## a free-standing (001) film of 6 cation layers cut from antipolar orthorhombic (Pbca) HfO2, indexed on a 10.0 × 5.2 × 5.0 Å cell, bare, doped with 2 Al for Hf and 1 O vacancy per 52 Å² cell, dopants in the second cation layer
r²SCAN+rVV10 results
remark: not checked against measurements; includes a move of the O vacancy to the surface
mean effective co-ordination number of aluminum: 4.45
average nearest-neighbor bond length of Al: 1.832 Å
avg. Al partial charge (Bader): 2.50 e
shortest Al–Al distance: 3.17 Å
minimum distance between Al and the oxygen vacancy: 2.63 Å
mean bond-vector change far from the dopant atoms: 0.05 Å